Q: What does PBEsol give for the (100) surface of MoGeSi in I4mm (8.2 Å film) (remark: doubtful: it includes the strain energy of another functional's geometry)?
A: The specific surface energy is 2.5 J/m².

Task: estimate the MACE-MPA-0+D3(BJ) (machine-learned potential) result for the (0001) surface of ilmenite-type LiNbO3 in R-3 (9.5 Å film).
Answer: specific surface energy 0.7 J/m²